DFT results

[hybrid DFT (HSE06)] BaBi2B4O10 (space group P21/c), F on O's site, site 4e at 0.44 0.12 0.41: transition level above valence band (+1/0) = 3.79 eV, transition level below conduction band (+1/0) = 0.91 eV, transition level above valence band (0/-1) = 3.93 eV, transition level below conduction band (0/-1) = 0.77 eV
[DFT (r2SCAN)] cubic MgInCr4Se8(110) slab (space group F-43m), top layer 2 Se, then Cr: work function = 5.2 eV
[DFT (r2SCAN)] corundum Al2O3, Co diffusing interstitially, +1 charge state, unpaired electrons: 2: migration barrier (within the (0 0 1) plane) = 3.02 eV, upper bound on the migration barrier (in all three dimensions) = 3.36 eV
[DFT (r2SCAN)] orthorhombic MnFe2Ge2(101) slab (space group Pmma), top layer Ge, then Fe: work function = 4.5 eV